Computed values

KScS2 (space group R-3m, no. 166), As at the S position (As_S), 1 in every 14 substituted
functional: DFT-LDA
remark: doubtful: the moment doesn't fit the electron count, so bands are partly filled on this k-mesh
total spin moment m_s of the cell: 0.623 Bohr magnetons
highest spin moment of any atom: 0.130 Bohr magnetons

Ga2Al5P4As3 (space group R3m, no. 160), Si at the P position (Si_P) (site 3 of 4), 1 in every 16 substituted
functional: DFT (PBEsol)
remark: doubtful: the moment doesn't fit the electron count, so bands are partly filled on this k-mesh
total spin moment m_s of the cell: 0.556 Bohr magnetons
highest spin moment of any atom: 0.097 Bohr magnetons

LiCd2GaS4 (space group I-42m), neutral Ga vacancy, 32-atom cell
functional: r2SCAN meta-GGA
total spin moment m_s of the cell: 3 Bohr magnetons
highest spin moment of any atom: 0.398 Bohr magnetons

ilmenite nickel titanate (space group R-3, no. 148), Rh at the Ti position (Rh_Ti), 1 in every 8 substituted
functional: DFT (PBEsol)
remark: not the ground state
total spin moment m_s of the cell: 15 Bohr magnetons
highest spin moment of any atom: 1.502 Bohr magnetons

Na2YInI6 (space group R3, no. 146), neutral Na monovacancy (V_Na) (site 1 of 2), 30 atoms/cell
functional: PBEsol+SOC
total spin moment m_s of the cell: 0.987 Bohr magnetons
highest spin moment of any atom: 0.227 Bohr magnetons
magnitude of the largest atomic orbital magnetic moment: 0.019 Bohr magnetons

AgNCO (space group Cmcm, no. 63), Cr at the Ag position (Cr_Ag), doped with 25% chromium
functional: mTASK
remark: doubtful: the moment doesn't fit the electron count, so bands are partly filled on this k-mesh
total spin moment m_s of the cell: 4.637 Bohr magnetons
highest spin moment of any atom: 4.081 Bohr magnetons

brownmillerite-type dicalcium aluminate, Na at the Al position (Na_Al) (4-fold site), 1 in every 8 substituted
functional: r²SCAN+D3(BJ)-ATM
remark: doubtful: the moment doesn't fit the electron count, so bands are partly filled on this k-mesh
total spin moment m_s of the cell: 1.778 Bohr magnetons
highest spin moment of any atom: 0.449 Bohr magnetons

NaBaGaF6 (space group P312, no. 149), neutral Cu interstitial defect (Cu_i), 27 atoms/cell
functional: HLE17
total spin moment m_s of the cell: 0.992 Bohr magnetons
highest spin moment of any atom: 0.322 Bohr magnetons